Bi2Cd2LiNa3O (Immm), (015)-oriented surface | r2SCAN+rVV10 | surface formation energy 0.46 J m⁻²
IrTeF7 (P2/c) | r2SCAN+rVV10 | net spin moment 0.00 Bohr magnetons per atom
Pt2TaB (P-3m1) | DFT-r2SCAN | volume 13.3 Å³ per atom
HgBeO2 (P21) | r2SCAN+rVV10 | calculated smallest direct gap 1.59 eV
AlGeSe (P-3m1) | r2SCAN+rVV10 | modulus of rigidity (G) 23 GPa | Young's modulus of elasticity 58 GPa
In5C3 (P-3) | DFT-r2SCAN | volumetric mass density 5.91 g/cm^3 | cohesive energy of the solid 4.31 eV/atom | total density of states (TDOS) at EF 0.34 per eV per atom
CdSc2S4 (Imma) | DFT-r2SCAN | volumetric mass density 3.68 g/cm^3 | cohesive energy of the solid 4.73 eV/atom
ZrAu2Pt2O5 (C2/m) | DFT-r2SCAN | volumetric mass density 10.98 g/cm^3 | energy above the lowest-energy combination of other phases 385 meV/atom | cohesive energy of the solid 4.84 eV/atom
VZn (Cmmm) | DFT-r2SCAN | volume 13.6 Å³ per atom
Hf3InN5 (Cmcm) | DFT-r2SCAN | formation enthalpy -1.39 eV/atom
Sc2Ge (I4/mmm) | DFT-r2SCAN | volume 20.8 Å³ per atom
ZnCdMgO3 (Cmc2_1) | DFT-r2SCAN | volume 12.4 Å³ per atom
ZrAl6Sr7O18 (R-3), (11-20)-oriented surface | DFT-r2SCAN | surface formation energy 1.12 J m⁻²
FeRhPd6 (Fm-3m), double counting: fixed, bands: r2scan, kelvin: 600 | r2SCAN+DMFT at 600 K with a fixed double counting | spectral weight on magnetic ions normalised to the total at the poorer edge of the DMFT energy gap, assigned 0 if there is no gap or a broad band sets it 0.00 % | average long-lived magnetic moment of the Fe atoms from DMFT 3.14 μB
Y2Th2Cr8Al5GeC6 (Amm2) | DFT-r2SCAN | calculated E_gap 0.00 eV
V2HfO5 (C2/c) | r2SCAN+U | volume 11.3 Å³ per atom
Ti7Si3 (Cmme) | DFT-r2SCAN | net spin moment 0.00 Bohr magnetons per atom
Ag3AuTe2 (I4132) | r2SCAN+rVV10 | formation enthalpy -0.08 eV/atom
HfSc2MnSe6 (C2/m) | r2SCAN+rVV10 | volume 23.5 Å³ per atom
Ba3SeO6 (R-3) | DFT-r2SCAN | K0 106 GPa
Ru3V2Sb (P-3m1) | DFT-PBEsol | formation enthalpy -0.12 eV/atom
Zn5Fe3Ti4 (P-6m2) | DFT-PBEsol | volumetric mass density 7.01 g/cm^3 | energy above the lowest-energy combination of other phases 60 meV/atom | total density of states (TDOS) at EF 0.91 per eV per atom
Ba3V2O7 (I4/mmm), face: (0 0 1) | the study of a magnetic slab (r2SCAN) | increase in the most magnetic element's local moment at the surface -0.02 μB
CaMn2GeN4 (Pm) | DFT-r2SCAN | largest local moment 3.59 μB | magnetisation μ0M 0.00 T | magnetic energy difference ΔE = E_other − EFM (lowest-energy other order) -174 meV per magnetic atom